Calculated properties

TASK gives SnCdGeO5 (space group #15) a calculated band gap of 3.43 eV.

HSE06 hybrid DFT gives AlNi2Zr2Sb (space group #122) a calculated band gap of 0.71 eV.

HSE06 hybrid DFT predicts that ordered Al0.5Ga0.5P0.5Sb0.5 (space group #26) has a calculated band gap of 0.93 eV.

M08-HX predicts that ordered K0.25Rb0.75ClF (space group #38) (+5.4% [001]/[100] shear strain) has a calculated band gap of 7.78 eV.

TM gives Y4NiCu3 (space group P4/mmm) a calculated band gap of 0.00 eV.

HSE06 hybrid DFT gives Ga2Pt3Mn (space group #164) (remark: not the ground state) a calculated band gap of 0.00 eV.

HSE06 hybrid DFT gives NaBO2 (space group Cmc21) (-3% uniaxial strain along [010]) a calculated band gap of 5.79 eV.

GW (G₀W₀@r²SCAN) predicts that YBaSe2F (space group #123) has a calculated band gap of 3.03 eV.

HSEsol gives Nb2TiCN2 (space group #8) a calculated band gap of 0.00 eV.

HSE06 hybrid DFT gives HgMg3S2Se2 (space group Pmm2) a calculated band gap of 2.31 eV.

r2SCAN meta-GGA predicts that GaGe (space group Cm) has a calculated band gap of 0.00 eV.

HSE06 hybrid DFT predicts that ordered Zn0.75Hg0.25S0.75Te0.25 (space group #25) (using the Cd3HgS3Te cell parameters) has a calculated band gap of 0.54 eV.